According to PBEsol, Hg2Cd5S4Se3 (R3m) has a volume per atom of 26.5 A^3/atom.
According to HSE06, Ni2CoSn (F-43m) has a net magnetic moment μ of 0.69 μ_B/atom.
According to rev-vdW-DF2, VSe2 (P-3m1) (AFM stacking of FM (10-11) layers) has a volume per atom of 19.6 A^3/atom.
According to PBEsol, CaCu5-type LaNi5 (P6/mmm) has a density of states within about 0.2 eV of the Fermi energy of 1.065 states/eV per atom, a spin polarisation of the electronic states near the Fermi level of -21.47 % and a largest local magnetic moment (spin contribution) of 0.306 Bohr magnetons.
According to r2SCAN, Cu2HgSiSeTe3 (Cc) has a density of 6.276 g/cm³, a mean nearest-neighbor separation of 2.497 Å, a unit-cell parameter a of 12.01 Å, a unit-cell parameter b of 8.395 Å, a cell parameter along the c axis of 8.583 Å and a lattice angle β of the conventional cell of 90.20 °.
According to PBEsol, Sc3GaAl4N8 (Cm) (+1% (010) biaxial strain) has a strain energy E_s of 1.939 meV per atom and an avg. in-plane stress (+ = tension) of 2.811 GPa.
At the HSE06 level, MoO3-II (+3% [100] uniaxial strain) shows a theoretical band gap of 3.80 eV. Experimentally, unstrained MoO3 (Pnma) has a band gap of 2.9 eV (direct).
According to r2SCAN, Au2FeGeSe4 (Pmn21) (remark: not the ground state; doubtful: it includes the strain energy of another functional's geometry) has a ΔE_f of -0.13 eV per atom.
At the HSE06 level, HgAlInSe2Te2 (C2) shows a theoretical band gap of 1.63 eV.
At the r2SCAN level, Hf2Co3NiSi4 (P-4m2) (remark: doubtful) shows a M_orb for the most magnetic atomic species of 0.016 Bohr magnetons.
According to WC, LuGa2Al2 (I4/mmm) (-1% biaxial strain in the (001) plane) (remark: doubtful) has a density of states within about 0.2 eV of the Fermi energy of 0.365 states/eV per atom.
According to PBEsol, Rb2AgLuF6 (Fm-3m) has a volume per atom of 18.3 A^3/atom.